DFT results

transition-state theory on PBEsol run on a single Rh adatom at a B step (with a triangular microfacet), with W in every second site of its edge, of Rh(111) (remark: the same calculation in r2SCAN+rVV10 missed its lab check on barriers; the added element's arrangement is assumed) finished: single-path rate of terrace migration by hopping at 25 °C = 1.6e+07 s⁻¹, single-path rate of terrace migration by hopping at 100 °C = 1.8e+08 s⁻¹, single-path rate of terrace migration by hopping at 250 °C = 2.7e+09 s⁻¹, single-path rate of terrace migration by hopping at 400 °C = 1.2e+10 s⁻¹